{"formula": "CsLiCdTe2", "sg": "I-4m2, tetragonal", "xc": "DFT (PBEsol)", "frequency of the lowest Γ-point optical mode (negative values denote imaginary frequencies) [cm^-1]": 48.27, "average electronic part of the relative permittivity": 6.173, "direction-averaged lattice contribution to the thermal conductivity at 300 K [W/(m K)]": 0.945, "κ_lat ⊥ c at 300 K [W/(m K)]": 1.106, "κL,c(300 K) [W/(m K)]": 0.622, "Tr(κL)/3 at 300 K with zero isotopic mass variance [W/(m K)]": 0.956}
{"formula": "HfZrCo2As2", "sg": "P-4m2, tetragonal", "case": "in the HfZrIr2As2 lattice", "xc": "PET-OMat-S (machine-learned potential)", "frequency of the lowest Γ-point optical mode (negative values denote imaginary frequencies) [cm^-1]": 95.16}
{"formula": "Sr2CaSe3", "sg": "P-3m1, trigonal", "xc": "DFT-LDA", "frequency of the lowest Γ-point optical mode (negative values denote imaginary frequencies) [cm^-1]": 84.01}
{"formula": "CuZr2As3", "sg": "P-4m2, tetragonal", "xc": "PET-OMat-S (machine-learned potential)", "frequency of the lowest Γ-point optical mode (negative values denote imaginary frequencies) [cm^-1]": 55.61}